* Sc2BiAlO6 [R3, rhombohedral]: DFT (PBE) (remark: doubtful: it includes the strain energy of another functional's geometry) formation enthalpy -2.82 eV per atom